Simulation summary

GaInZnO4 in R3m, vacant O lattice site, ordered model, O site with 1 Ga and 3 In nearest neighbors, neutral defect density 1e20 cm⁻³ by PBEsol (partly with r2SCAN force constants) + T-matrix and Boltzmann transport (remark: the same calculation in r2SCAN missed its lab check; the real, disordered material conducts heat much less well; a lower structure may have been missed; this charge state may not be the stable one) -> κ_L ∥ c at 300 K 12.1 W/m-K